Calculated properties

| crystal | symmetry | theory | result |
|---|---|---|---|
| monoclinic RbLiPbBr4 | P2_1/m, #11 | r2SCAN+rVV10 | ΔH_f -1.50 eV atom⁻¹ |
| orthorhombic BaSm2CoO5 | Immm, #71 | r2SCAN+U | effective mass of electrons 0.84 m_e |
| monoclinic Sc2CoGa2 | C2/m, #12 | r2SCAN | relative change in magnetic moment per unit volumetric strain, (dM/M)/(dV/V) 6.20; hydrostatic bulk modulus 91.7 GPa |
| GdCo2SiP | I4mm | r2SCAN | minimum cobalt–phosphorus bond distance d_min 2.23 angstrom; minimum cobalt–silicon bond distance d_min 2.26 angstrom; minimum gadolinium–phosphorus bond distance d_min 3.02 angstrom |
| Ag2Pd2RhO6 | C2/m | r2SCAN | N_4d(E_F) of Ag in states/(eV·Ag atom) 0.056; N_4d(E_F) of Pd in states/(eV·Pd atom) 0.94; N_4d(E_F) of Rh in states/(eV·Rh atom) 0.20; N_2p(E_F) of O in states/(eV·O atom) 0.29 |
| orthorhombic CaCoIn4 | Pmma, #51 | r2SCAN | atomic volume 22.2 Å³/atom |
| tetragonal YMnIrSi2 | I-4m2, #119 | r2SCAN | ΔH_f -0.96 eV atom⁻¹ |
| monoclinic Mn6O11F | C2, #5 | r2SCAN+U | elastic stiffness constant C11 450 GPa; elastic stiffness constant C12 87.9 GPa; elastic stiffness constant C13 171 GPa; elastic stiffness constant C22 383 GPa; elastic stiffness constant C23 93.5 GPa; elastic stiffness constant C33 445 GPa |
| rhombohedral KNiAsO4 | R-3, #148 | r2SCAN+U | minimum arsenic–oxygen bond distance d_min 1.67 angstrom; minimum nickel–oxygen bond distance d_min 2.06 angstrom; minimum potassium–oxygen bond distance d_min 2.64 angstrom |
| monoclinic silver antimony selenide | C2/c, #15 | r2SCAN+rVV10 | atomic volume 25.3 Å³/atom |
| monoclinic Co4Ni2Ir3 | C2/m, #12 | r2SCAN | saturation magnetisation μ_0M_s 1.12 T; DOS spin polarization at E_F -41 % |
| Mg2CrRh5B2 | P4/mbm | r2SCAN | ΔH_f -0.51 eV atom⁻¹ |